DFT results

We ran DFT (r2SCAN) on ordered In$_{0.5}$Al$_{0.5}$P [No. 33] and found that its volume is 22.9 Å³/atom.
When Cs$_{2}$GaReN$_{4}$ [No. 82] is calculated with r2SCAN+rVV10, the volume is 19.0 Å³/atom.
When the (001) surface of Co$_{2}$NiSn$_{3}$ [No. 65] is calculated with DFT (r2SCAN), the surface formation energy is 1.01 J/m².
When the (100) surface of Ba$_{4}$SrNiBi$_{2}$ [No. 55] is calculated with RPBE, the RPBE molecular adsorption energy of N$_{2}$ is -0.73 eV.
When Tl$_{2}$Cu$_{3}$SnO$_{6}$ [No. 164] is calculated with r2SCAN+U+rVV10, the formation enthalpy is -1.06 eV per atom.
When a Na$_{\mathrm{Be}}$ center in LiBe$_{2}$InTe$_{4}$ [No. 31] is calculated with a hydrogen-like model (on r2SCAN's band mass) (remark: a hydrogen-like estimate), the depth of the deepest CTL from the closest band edge is 0.07 eV and the acceptor level position above E$_{v}$ is 0.07 eV.
When Bi$_{2}$SeS$_{2}$ [No. 62] is calculated with r2SCAN+D4, the calculated density is 7.08 g/cm^3 and the decomposition energy ΔE$_{d}$ (compound minus competing phases) is 12 meV atom⁻¹.
When Ca$_{2}$ZnAl$_{2}$Si$_{3}$ [No. 156] is calculated with DFT (r2SCAN), the calculated density is 2.79 g/cm^3, the atomisation energy per atom is 3.76 eV per atom and the electronic DOS g(E$_{F}$) is 0.135 per eV per atom.
We ran DFT (r2SCAN) on the (110) surface of Sr$_{5}$Pt$_{6}$Ga$_{6}$ [No. 229] and found that its surface formation energy is 1.02 J/m².
When the (0001) surface of Zr$_{3}$Pt$_{2}$N$_{2}$ [No. 194] is calculated with DFT (r2SCAN), the surface formation energy is 0.98 J/m².
We ran hybrid DFT (HSE06) on Cu2CdGe3S8 [P2] and found that its calculated smallest direct gap is 2.03 eV and its calculated band gap with SOC is 2.03 eV.
When LiSr$_{2}$SiB$_{3}$O$_{9}$ [No. 176] is calculated with DFT (r2SCAN), the net magnetization is 0.00 μB per atom.